DFT results

* Na2ZnSnSe2S2 in C2: r²SCAN+D3(BJ) (remark: doubtful: it includes the strain energy of another functional's geometry) energy of mixing from Na2ZnSnS4 and Na2ZnSnSe4 in the I-42m structure 1.625 meV/atom